Ti$_{11}$Hf$_{5}$O$_{32}$ (I$\bar{4}$m2) | r2SCAN+rVV10 | mean surface energy of the equilibrium shape: 1.02 J/m² | share of the equilibrium shape on its main form of face: 73 % | flatness of the equilibrium shape: 1 | elongation of the equilibrium shape: 1.35 | sphericity of the equilibrium shape: 0.90 | formation energy of a 5 nm particle: -3.385 eV per atom
Mo$_{6}$HfS$_{14}$Cl$_{12}$ (P$\bar{3}$m1) | r2SCAN+D4 | mean surface energy of the equilibrium shape: 0.24 J/m² | share of the equilibrium shape on its main form of face: 50 % | flatness of the equilibrium shape: 1.88 | elongation of the equilibrium shape: 1 | formation energy of a 5 nm particle: -1.013 eV per atom
calcium metavanadate (C2/m) | r2SCAN | mean surface energy of the equilibrium shape: 0.50 J/m² | share of the equilibrium shape on its main form of face: 52 % | flatness of the equilibrium shape: 1.01 | elongation of the equilibrium shape: 1.37 | sphericity of the equilibrium shape: 0.84 | formation energy of a 5 nm particle: -2.754 eV per atom
Ba4Zr4Al14Te (P2/m) | PBEsol | mean surface energy of the equilibrium shape: 0.59 J/m² | share of the equilibrium shape on its main form of face: 55 % | flatness of the equilibrium shape: 2.6 | elongation of the equilibrium shape: 1.03 | sphericity of the equilibrium shape: 0.78 | formation energy of a 5 nm particle: -0.275 eV per atom